Task: estimate the PET-OMat-S+D3(BJ) (machine-learned potential) result for SnZrS4 (space group P3m1, #156) (periodic 2/2 multilayer).
Answer: cell volume per atom 22.4 Å³/atom